Computed values

At the r2SCAN on r2SCAN+rVV10 geometries level, a surface Hf atom (bonded to 7 O, and to S of the adsorbate; 1.5 Å below the adsorbate-free surface's top heavy atom) beside reacted MeSH (split into CH3S (on Hf) and H (on O)) on pristine (-111) facet of m-HfO2 (surface concentration Γ = 0.76 nm⁻²) (remark: other products may be lower) shows a Q_Bader of Hf (ground state) of 2.64 e and a Bader charge on core-ionised Hf, counting the hole's positive charge of 2.75 e.